Computed values

Compound, Space group, System, Method, Remark, Result
BaSrMgSi2O7, "P21, No. 4", -, DFT-PBEsol, -, heat of formation -3.08 eV per atom
Y2RuNi3Ga4, "P-4m2, No. 115", "neutral Ru antisite on the Y site (Ru_Y), supercell size: 30 atoms", mBEEF, -, DOS within ~0.4 eV of E_F 0.528 states/eV per atom
MgY8S4, "I4/m, No. 87", "(101) slab, 7.3 Å slab", hybrid DFT (HSE06), -, work function Φ 3.08 eV
Ag2BrI, "P63mc, No. 186", "two-dimensional (2D) nanosheet, 2-layer slab", PBE0@PBE, doubtful, valence band maximum below the vacuum level 7.21 eV
Rb3K2CuSb2, "R-3m, No. 166", "Ra substituting for Rb (Ra_Rb) (next to 3 Cu, 4 K, 4 Rb and 3 Sb), 1 of 12 replaced", DFT-PBEsol, doubtful, substitutional energy 0.37 eV
Ti2Nb3N5, "I4/mmm, No. 139", -, hybrid DFT (HSE06), -, DOS within ~0.2 eV of E_F 0.348 states/eV per atom
Ag2Cu7, I4/mmm, "(110) surface, 7.7 Å film", DFT (LDA), -, DOS within ~0.2 eV of E_F 0.312 states/eV per atom
CdS, R3m, "neutral S vacancy (site 3 of 3), 24-atom cell, S-rich", DFT (r2SCAN), -, formation energy 3.15 eV
nickel germanide (NiGe), "P4/nmm, No. 129", -, DFT (r2SCAN), -, heat of formation -0.14 eV per atom
hR24-tungsten triboride, "R-3m, No. 166", -, r2SCAN+SOC, -, computed VBM–CBM gap 0.00 eV
Sc4CuTe, P21/m, "S substituting for Te, 1 in 4", r2SCAN+SOC, doubtful: it includes the strain energy of another functional's geometry, substitutional energy -0.72 eV
scheelite lutetium niobate, -, "(001) slab, 5.4 Å slab", MS1, doubtful: it includes the strain energy of another functional's geometry, surface formation energy 0.84 J m-2
Sn4SeTe3, Cmmm, "neutral Se-on-Te antisite (site 2 of 2), 32-atom cell, from the pure elements", DFT (r2SCAN), -, formation energy -0.31 eV
FeIr3, "Pm-3m, No. 221", "Co substituting for Fe (Co_Fe), 1 of 8 replaced", PBEsol+DMFT, -, largest lasting magnetic moment of any d shell in the paramagnetic regime 1.147 μ_B; max. instantaneous d moment 2.179 μ_B
In7As2Sb5, C2/m, "neutral In vacancy (site 1 of 4), 42-atom cell, from the pure elements", DFT-PBEsol, doubtful, formation energy 0.76 eV
TaNbMnB4, "Imm2, No. 44", "(010) slab, 4.8 Å slab", hybrid DFT (HSE06), doubtful, work function Φ 4.87 eV